We ran HSE06+D3 on a two-dimensional crystal of Pt3SeS5 (Cm) (2 layers thick) (remark: doubtful) and found that its ionization potential is 5.93 eV.